Computed values

cubic HfO2 (Fm-3m) by DFT (PBEsol) → density 10.88 g/cm³, mean distance to the nearest neighbour 2.185 Å, lattice constant a 5.047 Å, shortest distance from Hf to another atom 2.185 Å [observed: density = 10.43 g/cm³ (cubic), a = 5.11 Å (cubic)]
MgZnW2O8 (P2, #3), ε_biax = +2% in the (001) plane by PBE0@PBE → computed smallest direct gap 5.574 eV
SnSiGe2 (R3m), +1.6% uniaxial strain along [0001] by DFT-LDA → density of states within about 0.2 eV of the Fermi level 0.081 states/eV per atom
FePtNi2 (Pmmm), +1.6% biaxial strain in the (001) plane, other dimensions held by DFT (PBEsol) → density of states within about 0.2 eV of the Fermi level 1.133 states/eV per atom, mean Fermi velocity 2.532 10⁵ m/s, spin polarisation near the Fermi level -59.43 %, largest spin moment on one atom 2.873 μB, mean in-plane stress, positive in tension 7.522 GPa
Ta3NbC4 (Cmmm, #65), -3% uniaxial strain parallel to [010] by DFT (PBE) → longest distance from C to its first shell of neighbours 2.262 Å, mean transverse strain 0.428 %
Y3Sc3InN7 (R3m, #160), -1.5% uniaxial strain parallel to [0001] by DFT (PBE) → lattice constant a 3.357 Å, lattice constant c 55.88 Å, density 5.613 g/cm³, mean distance to the nearest neighbour 2.336 Å, shortest distance from In to its first shell of neighbours 2.356 Å, longest distance from In to its first shell of neighbours 2.356 Å
ScInN2 (R-3m, #166), +3% uniaxial strain parallel to [0001] by DFT (PBE) (remark: without LO-TO splitting) → highest zone-center phonon 550 cm-1
Ga2AlP3 (Imm2, #44) by HSE06@PBE → computed smallest direct gap 2.725 eV
ZrS3 (P2_1/m, #11), ε_biax = +2% in the (001) plane by DFT-LDA → energy relative to the unstrained cell 7.527 meV/atom, mean in-plane stress, positive in tension 2.979 GPa
GeSiO4 (Cmmm, #65), in the unit cell of TiSiO4 by revPBE (remark: without LO-TO splitting) → highest zone-center phonon 786 cm-1
CaCrO4 (I41/amd), +1.5% biaxial strain in the (001) plane by DFT (PBE) (remark: doubtful) → hole mass (harmonic mean over directions) 5.393 m_e
Ge3Si (P-3m1, #164), ε_biax = +2% in the (11-20) plane by DFT-LDA → computed band gap 0.00 eV